tetragonal LiSr₄ (I4/mmm) / DFT (r2SCAN) / film strain on (001) diamond for the best lattice match with symmetry preserved: 16.0 % / area of the smallest commensurate cell on diamond(001) with at most 2% strain: 165 Å² / in-plane strain for the best simple symmetry-conserving match to (001)-oriented diamond: 16.0 % / misfit strain for the best simple match to diamond(001): 16.0 %